| formula | space group | functional | magnetization M [μ_B/atom] |
|---|---|---|---|
| Fr2MoAgI6 | Fm-3m, cubic | r2SCAN | 0.30 |